## ScAl7N8 in Cm, La on Al's site, an ordered alloy, on the 2a site with 4 N neighbours at a mean 1.91 Å
r2SCAN with HSE06 band edges + a polaron self-interaction correction results
ZPL energy for electron capture by the +1 charge state: 4.53 eV
Franck–Condon relaxation energy on electron trapping by the +1 charge state: 0.62 eV
mean energy of the phonons coupled to electron capture by a center of charge +1: 69 meV
lower limit of the Huang-Rhys parameter for electron capture at q = +1: 8.9
classical nonradiative multiphonon (NMP) barrier for electron capture in charge state +1: 6.21 eV
luminescence band width at 300 K for capture of an electron by the defect with charge +1: 0.52 eV

## CuAl in C2/m, Cu on Al's site paired with one Al vacancy, cell with β = 125°
r2SCAN + transition-state theory with r2SCAN vibrations results
remark: this method missed its lab check on diffusion in compounds; its lowest form is Cu vacancy plus 2 × Cu on Al's site; a lower path may exist
log10(D_defect,b / cm² s⁻¹) at 300 °C: -12.3

## Al-terminated L12 Al3Sc(100) under a thin melt-quenched TiN layer, overlayer of 43 atoms/nm², configurational average (n = 2), 134 Å² surface supercell
LAK + Boltzmann transport results
remark: the same calculation in r2SCAN missed its lab check on pure metals; a learned potential made the layer; so thin a layer can crystallize, which makes the result depend on the cell
surface diffuseness 1 − p (0 = fully specular): 0.817
dρ/d(1/t) per surface in the thick-film limit: 21.95 μΩ cm nm

## bare NiSi(010), in the setting Pnma, whose b is the shortest axis, O atom (bonded to 2 Si of the surface) of adsorbed atomic O, coverage 0.89 per nm²
RPBE ΔSCF on r2SCAN+rVV10 geometries results
remark: its lab check passed, but had no case like this; the thin slab distorts; the surface is metastable, as it has a lower form; a bond of the surface opens
O 1s core-level binding energy relative to E_F (calibrated against one experimental peak): 530.39 eV

## anatase TiO2(101) after O-to-Cl exchange of 7.8 O atoms/nm² (2 Cl per O removed), starting from the clean surface, removal of one surface atom as TiCl4(g), 1.16 nm² surface cell
RPBE//r2SCAN+rVV10 results
remark: not checked against measurements; a rebuilt layer, which a real surface needn't reach; an upper bound
minimum removal energy over the sites sampled, any ligands coming from the surface: 0.08 eV

## reaction Mo(HN(CH3)2)(N(CH3)2)2(NH)* → Mo(N(CH3)2)2(NH)* + HN(CH3)2* on Mo/N-terminated β-Mo2N(001)
harmonic transition-state theory on optB88-vdW//rev-vdW-DF2 results
remark: the same calculation in rev-vdW-DF2 missed its lab check on barriers; the barrier may be too low, as DFT didn't follow the whole path
log10 of the rate constant of the forward reaction in s⁻¹ at 200 °C: 5.8
log10 of the rate constant of the forward reaction in s⁻¹ at 300 °C: 7.4
log10 of the rate constant of the forward reaction in s⁻¹ at 400 °C: 8.4
log₁₀(k_−1/s⁻¹), reverse step, per site with θ = 1 for each reacting adsorbate, T = 300 °C: 3.9

## Hf0.5Zr0.5O2 in the monoclinic P21/c structure, Ge content 6.25% of cation sites, uncompensated oxygen-vacancy content 1.56% of oxygen sites, cell and ions relaxed to zero stress, single Hf15Zr15Ge2O63 SQS cell
DFT (LDA) results
remark: not checked against measurements
mean static relative permittivity at constant strain: 18.5
ε_∞ (mean): 5.20
minimum principal static dielectric constant (clamped, constant strain): 15.7
intermediate principal static dielectric constant at constant strain: 19.0
largest principal static ε_r at constant strain: 20.9

## adsorbate-free amorphous InGaZnO4, etch step *ZnF + HF(g) → *ZnF-F + H (on 1 O) (HF splitting its H-F bond; once the site has reacted with 1 HF), at a site with one Zn that starts bonded to F at 1.96, O at 1.96, O at 1.98 and O at 2.04 Å, 1.16 nm² cell
HSE06-D3(BJ)//r2SCAN+rVV10 results
remark: not checked against measurements; one patch of a glass that a learned potential made; the reference surface relaxed to a lower form
E_ads of the reactant (negative if bound): -0.87 eV
ΔE_rxn from isolated reactants to product: -0.72 eV

## N_O defect in a-In-Ga-O (In/Ga = 1/2), O site originally coordinated by two Ga at 1.89 and 2.10 Å and two In at 2.21 and 2.24 Å
HISS results
remark: a learned potential made the glass; not checked against measurements, and a related check on crystals missed; a single hole may be bound too weakly; one site in one model
correlation energy U: -0.24 eV

## an interstitial N2 molecule in amorphous In-Ga oxide (In:Ga = 2:1), at a site beside a void where it rests at charge 0 as an N2 molecule, with N bonded to no metal, and N bonded to no metal, Fermi level at the conduction band minimum, against N2 gas
DFT-r2SCAN results
remark: a learned potential made the glass; not checked against measurements; without dispersion; one site in one model
E_f (q = 0): 2.11 eV

## gas-phase reaction AlH2Br → AlH2 + Br
a collision-limit estimate on ωB97M-V//PBE0-D3(BJ) results
remark: not checked against measurements
log10 of an upper bound on the high-pressure rate constant in s⁻¹ at 200 °C: -31.3
log10 of an upper bound on the high-pressure rate constant in s⁻¹ at 300 °C: -23.0
log10 of an upper bound on the high-pressure rate constant in s⁻¹ at 400 °C: -17.2

## dissociation of adsorbed HCl into adsorbed Cl and H on Ru(0001)
rev-vdW-DF2 results
remark: this method missed its lab check; no saddle was found on the path
maximum energy along the proposed reaction path, relative to the adsorbed reactant: 0.14 eV
maximum energy along the proposed reaction path, relative to the gas-phase reactant: -0.22 eV

## As_2O≡Ga• defect near the interface of Al2O3 on cation-ended In0.5Ga0.5As(001), d = 0.4 Å into In0.5Ga0.5As, measured from interface 1 (Al2O3 on the upper, cation-terminated (001) face of In0.5Ga0.5As)
DFT-HSE06 results
remark: one site in one model; this method missed its lab check
a_iso (69Ga, atom with the most spin, q = 0): 3137.5 MHz

## interstitial H in amorphous In-Ga-Zn oxide (In:Ga:Zn = 3:1:1), 168-atom sample no. 3, Fermi level at the conduction band minimum, against ½H2
HISS results
remark: a learned potential made the glass; not checked against measurements; includes a lasting rearrangement of the glass
defect formation energy at the lowest-energy site (q = -1, OH beside two trapped electrons): -0.01 eV

## Cl2 on clean Cu(111), coverage 1.14 per nm², reacted: split into 2 × Cl (on Cu), 1 Cl-Cl bond opened
vdW-DF2 results
shortest bond from adsorbate Cl to surface Cu: 2.47 Å

## C11b MoSi2 (112)[1-10] symmetric tilt GB with Zn on Mo sites, solute coverage 1.22 atoms/nm²
LAK + Landauer transport results
remark: the same calculation in r2SCAN missed its lab check on pure metals' clean boundaries; may not be converged; sensitive to the cell, as the crystal has few channels
change in specific resistance relative to the clean grain boundary: -2.3 fΩ m²
area-specific resistance: 14.1 fΩ m²
average probability of electron reflection: 62.2 %
Landauer conductance per unit cross-sectional area: 0.04402 ×10¹⁵ S/m²

## amorphous SiO2 with 4.1 OH per nm², O atom (in a molecule with no bond to the surface; bonded to C and Si) of intact adsorbed Si(nPr)(OMe)3, coverage 0.69 per nm²
r2SCAN+rVV10 results
remark: one small patch, and a learned potential made the glass; the surface is metastable, as it has a lower form
O–C bond length: 1.43 Å
O–Si bond length: 1.63 Å
height above the topmost non-hydrogen atom of the adsorbate-free surface: 2.0 Å

## pristine p(2×2)-reconstructed Ge(100) with buckled dimers, N atom (in C9H24HfN3; bonded to 2 C and Hf) of the adsorbed product of the step Hf(NEtMe)4 → Hf(NEtMe)3* + NEtMe*, coverage = 0.78/nm2
r2SCAN+rVV10 results
remark: the product may have lower forms
length of the shortest nitrogen–carbon bond: 1.45 Å
longest N–C bond length: 1.46 Å
N–Hf bond length: 2.02 Å
height above the topmost non-hydrogen atom of the adsorbate-free surface: 3.2 Å

## amorphous In-Ga-Zn oxide (In:Ga:Zn = 5:1:6), O atom (bonded to 2 In and 1 Zn; to 1 In and 2 Zn without the defect; 2.61 Å from the defect) at interstitial H (charge -1; as H on metal; nearest metals Zn at 1.7 Å, Zn at 1.7 Å, Zn at 1.8 Å, In at 2.9 Å and Zn at 3.3 Å)
DFT-r2SCAN results
remark: such values missed their lab check; a learned potential made the glass; usually not the lowest form at this charge; includes a lasting rearrangement of the glass
¹⁷O quadrupole coupling constant (C_Q): 3.43 MHz
η (EFG): 0.48

## O2 on a free-standing MoS2 monolayer, coverage 0.72 × 10¹⁴ cm⁻², molecular state
HSE06-D3//r2SCAN+rVV10 results
remark: not checked against measurements
adsorption energy (negative if bound): -0.11 eV

## amorphous indium gallium zinc oxide with an atomic ratio of In:Ga:Zn = 2:1:2, O vacancy (charge +1; the missing O was bonded to 2 In and 2 Zn; nearest metals In at 2.3 Å, In at 2.3 Å, Zn at 2.7 Å, Zn at 3.1 Å and In at 3.7 Å)
HSE06 on r2SCAN geometries results
remark: not checked against measurements; a learned potential made the glass; it may ionize in a larger cell; this form is never the stable one in HSE06
In, Ga and H hyperfine-induced ESR width (SD of the full spectrum about its centre): 444.7 mT
second-moment width √M_2 of the full In, Ga and H ESR hyperfine envelope omitting the nucleus with the largest share of M_2: 54.3 mT
normalized participation ratio of the spin density (~160-atom cell): 0.045

## Rh in Fm-3m, randomly placed Al atoms on Rh sites, 12.0 per 100 lattice sites
DFT-PBEsol results
typical spacing from one aluminum atom to the closest other aluminum atom: 2.82 Å
typical interatomic distance from aluminum to the closest rhodium atom: 2.61 Å
typical spacing from one rhodium atom to the closest other rhodium atom: 2.64 Å

## AlNi3 in No. 221, F_i, energetically preferred site, F with 1 Al and 3 Ni neighbors, referenced to F2 gas
DFT-r2SCAN results
remark: not checked against measurements; run without spin, though r2SCAN would give the crystal moments
solution energy without ZPE correction: 0.75 eV
dissolution energy including zero-point vibrational energy: 0.80 eV

## heavily silicon-doped SnO2 (P42/mnm) with 3.12% tin-site substitution (8.6×10²⁰ cm⁻³), periodically doped with neutral impurities, r2SCAN cell parameters from before doping, excluding SOC
HSE06 on r2SCAN geometries results
remark: not checked against measurements
energy shift upon doping of the lowest component of the split valence band maximum: -0.181 eV
spectral weight of the lowest sublevel of the split valence band edge: 17 %
dopant-induced energy shift of the second-lowest-lying state split from the valence-band edge: 0.128 eV
share of the valence-band-edge spectral weight in the second-lowest split level: 80 %

## polar o-phase of Hf0.5Zr0.5O2 (Pca2₁), uniform cation-plane-crossing switching path through Pbcm (oxygen crosses), (001) film, ε_biax = 0%, one quasirandom Hf16Zr16O64 cell
r2SCAN+rVV10 results
remark: not checked against measurements
polarisation switching barrier: 150.5 meV per formula unit
switched charge density along c divided by two (P_s): 67.3 μC/cm²

## the reaction SiClF* → SiF* + Cl* on Co/Si-terminated CoSi(100)
r2SCAN+rVV10//rev-vdW-DF2 results
remark: not checked against measurements; the slab's lower magnetic state isn't used
reaction energy with each species adsorbed separately: 0.16 eV

## a free-standing (100) film of 12 cation layers cut from monoclinic (P21/c) ZrO2, bare
r2SCAN on r2SCAN+rVV10 geometries results
remark: not checked against measurements
surface energy σ (mean of both faces): 1.7 J m⁻²
E − E(bulk monoclinic P21/c): 249.1 meV per cation
absolute vacuum-level difference between the two surfaces: 0.02 eV

## solid Ga2(C5H10N)2H4 (C5H10N has SMILES C1CC[N-]CC1), 2 formula units per primitive cell of the P21/c molecular crystal
r2SCAN-D4//rev-vdW-DF2 results
remark: the same calculation in rev-vdW-DF2 missed its lab check on differences between like compounds; melting and decomposition are ignored; this method overstates metal-organics' vapor pressures, on average over tenfold
common logarithm of the equilibrium vapor pressure in Pa at 25 °C: -0.2
common logarithm of the equilibrium vapor pressure in Pa at 50 °C: 1.1
common logarithm of the equilibrium vapor pressure in Pa at 100 °C: 3.0
common logarithm of the equilibrium vapor pressure in Pa at 150 °C: 4.5
temperature for a sublimation pressure of 1 Torr: 348 K

## monoclinic HfO2, Mo_Hf
DFT-HSE06 results
r_min(Mo–O), charge state q = +2: 1.82 Å
off-center displacement of Mo (charge state +2): 0.06 Å
r_min(Mo–O), charge state q = +1: 1.88 Å
off-center displacement of Mo (charge state +1): 0.07 Å
r_min(Mo–O), charge state q = 0: 2.01 Å
off-center displacement of Mo (charge state 0): 0.04 Å

## Ga2O3 in No. 12, β-Ga2O3 type, a > c > b, monoclinic angle 104°, pure shear stress on the (100) plane in the [00-1] direction
DFT-r2SCAN results
strain normal to the shear plane at 1.4% shear strain: 0.0 %
strain normal to the shear plane at 3.5% shear strain: -0.1 %
strain normal to the shear plane at 7% shear strain: -0.3 %
strain normal to the shear plane at 10.5% shear strain: -0.2 %
strain normal to the shear plane at 14% shear strain: 0.2 %
strain normal to the shear plane at 17.5% shear strain: 0.9 %

## isolated K⁰–Nb⁰ atom pair, zero of energy at infinitely separated atoms, lowest electronic state obtained
scalar-relativistic Hartree-Fock results
remark: not checked against measurements
pair interaction energy at an interatomic distance of 1.2 Å: 63.05 eV
pair interaction energy at an interatomic distance of 1.3 Å: 44.03 eV
pair interaction energy at an interatomic distance of 1.4 Å: 31.10 eV
pair interaction energy at an interatomic distance of 1.5 Å: 22.07 eV
pair interaction energy at an interatomic distance of 1.6 Å: 15.70 eV
pair interaction energy at an interatomic distance of 1.8 Å: 8.107 eV

## dissociative ionization of gas-phase C6F6 by electron impact to give C6F5⁺ + F + 2e⁻, parent molecule: hexafluorobenzene
PBE0-D3(BJ)//ωB97X-D3(BJ) results
remark: a ground state's spin is unsure
thermodynamic threshold energy at 0 K: 14.67 eV